DFT results

[r2SCAN] PdIr2Si2 (P4/mbm), (100) slab, slab thickness = 14.0 Å: density of states within about 0.2 eV of the Fermi energy = 0.398 states/eV per atom
[r2SCAN] Ag2AsSe3 (Imm2), (010) slab, slab thickness = 12.0 Å: average distance from each atom to its closest neighbor = 2.467 Å, height difference between the highest and lowest nuclei in the film = 9.983 Å, smallest interatomic separation = 2.336 Å
[r2SCAN] Al2Pt4HfSc (P-6m2), substitutional niobium impurity at the hafnium site, on 1 of 4 sublattice sites (remark: doubtful): substitution energy = 1.4 eV
[PBEsol] VTiNb2O8 (Imm2), substitutional fluorine impurity at the oxygen site (site 1 of 4), on 1 of 24 sublattice sites: substitution energy = -0.1 eV
[HSE06] SnAgLu (P31m): density of states within about 0.4 eV of the Fermi energy = 0.122 states/eV per atom
[PET-OMat-S (machine-learned potential)] PdSnS (Pca21), neutral Sn interstitial, 24-atom cell, from the pure elements: formation enthalpy = 3.1 eV
[PBEsol] ordered K0.4Li0.6Br (C2/m), neutral interstitial fluorine, 30-site supercell: maximum change in position of a host atom = 1.630 Å
[r2SCAN] WRh (P-1): density of states within about 0.4 eV of the Fermi energy = 0.719 states/eV per atom
[r2SCAN] Pt9Zn2Sn (P4/mmm), Al substituting for Pt (site 2 of 4), 1 in 18: density of states within about 0.4 eV of the Fermi energy = 0.529 states/eV per atom
[HSE06] Ti2LaNaO6 (R3), neutral vacant titanium site (site 2 of 2), relative to the pure elements, supercell of 40 atoms (remark: doubtful: it includes the strain energy of another functional's geometry): formation enthalpy = 16.9 eV
[PBEsol] Ti3Hf3Ge2Si (P-62m), (10-10) slab, slab thickness = 18.1 Å: WF = 3.8 eV
[PBEsol] CsLu2Br7 (Cmmm): atomic volume = 34 Å³ per atom
[r2SCAN] ScGeO, (100) film, film thickness ~7 Å, plane indexed on the ordered lattice, La replacing the outermost Sc atoms (remark: doubtful): density of states within about 0.2 eV of the Fermi energy = 0.261 states/eV per atom
[PET-OMat-S (machine-learned potential)] NiZrB4 (Cmmm), (010) slab, slab thickness = 9.1 Å: E_surf = 2.5 J m-2
[PBEsol] SnGe3Si2N8 (C2/m), neutral N vacancy (next to 1 Ge, 2 Si and 1 Sn), 28-atom cell: computed largest energy gap near the Fermi level = 0.877 eV, computed energy of the lowest unoccupied state relative to the highest occupied state = 0.000 eV
[LDA] GaIn3Sc2N6 (P3m1), neutral gallium-on-indium antisite defect (site 1 of 3), relative to the pure elements, supercell of 36 atoms (remark: doubtful: it includes the strain energy of another functional's geometry): formation enthalpy = -0.2 eV
[PBEsol] Zn2AgBa (R-3m), (11-20) slab, slab thickness = 4.5 Å: density of states within about 0.2 eV of the Fermi energy = 0.762 states/eV per atom
[HSE06] CaNi2In2 (C2/m), (010) surface, 11.9 Å film: computed band gap E_g = 0.0 eV
[HSE06] CdAg2GeSe3Te (Cm), (010) slab, slab thickness = 4.2 Å: E_vac − E_CBM = 3.6 eV
[optB88-vdW] WTa2ZrC4 (R3m), (11-20) slab, slab thickness = 7.9 Å: WF = 4.2 eV
[HSE06] ZnHgBeTe3 (Imm2): computed E_g (direct) = 1.638 eV
[PET-MAD-S 1.6 (machine-learned potential)] IrLaGe (P2_13), (001) slab, slab thickness = 9.7 Å: E_surf = 1.2 J m-2
[PBEsol] Sn4AuNi2 (R-3m), neutral tin-on-nickel antisite defect, 28-site supercell: density of states within about 0.4 eV of the Fermi energy = 0.378 states/eV per atom
[WC] Ni2Nb (I4/mmm), (001) slab, slab thickness = 11.7 Å (remark: doubtful: it includes the strain energy of another functional's geometry): E_surf = 2.6 J m-2